Calculated properties

formula & space group & theory & ΔE_OH* − ΔE_OOH* calculated with RPBE [eV] \\
\hline
tetragonal LaIr$_4$Ge$_6$ & I-42m & RPBE & -3.218 \\